{"compound": "diamond cubic Si", "space_group": "Fd-3m", "system": "interstitial H, charge -1, atom: Si with 1 H at 1.68 Å and 4 Si at 2.34 to 2.53 Å, 1.7 Å from the defect", "method": "PBEsol ΔSCF on r2SCAN geometries", "remark": "such values missed their lab check; one k-point can split like atoms by about 0.3 eV; the frozen core may make Si's shifts 10 to 20% too large", "Si 2p BE shift vs. pristine crystal [eV]": -0.41}
{"compound": "SiO₂-on-silicon system with (001) substrate orientation", "system": "Si atom (bonded to 3 O at 1.64 to 1.66 Å and 1 Si at 2.32 Å; 1.4 Å from the defect's centre; 4.1 Å into the amorphous SiO2 from the interface) at an O vacancy (charge 0; 5.3 Å into the amorphous SiO2 from the interface) in a stack", "method": "r2SCAN ΔSCF on HSE06 geometries", "remark": "atoms' shifts narrowly missed their lab check; one small model of the interface; the frozen core made Si's shifts 12% too large in test molecules", "Si 2p core-level shift relative to the same atom in the defect-free structure [eV]": -0.75}
{"compound": "zinc-blende Si₀.₅Ge₀.₅", "system": "native Ge interstitial, an ordered alloy, charge 0, atom: Si with 4 Ge at 2.38 to 2.57 Å and 3 Si at 2.89 to 2.93 Å, part of the defect", "method": "PBEsol ΔSCF on r2SCAN geometries", "remark": "such values missed their lab check; metastable, as the same atoms form a lower defect; one k-point can split like atoms by about 0.3 eV; the frozen core may make Si's shifts 10 to 20% too large", "Si 2p BE shift vs. pristine crystal [eV]": -0.15}
{"compound": "HfO₂-on-silicon system with (001) substrate orientation", "system": "Si atom (bonded to 1 P at 2.29 Å and 3 Si at 2.34 to 2.40 Å; bonded to the added P; 1.8 Å into the Si from the interface) at a Si dangling bond (backed by three Si) with P in place of the Si (charge 0; 0.5 Å into the Si from the interface) in a stack", "method": "HSE06 ΔSCF", "remark": "atoms' shifts narrowly missed their lab check; one small model of the interface; the frozen core made Si's shifts 12% too large in test molecules", "Si 2p core-level shift relative to the same atom in the defect-free structure [eV]": 0.39}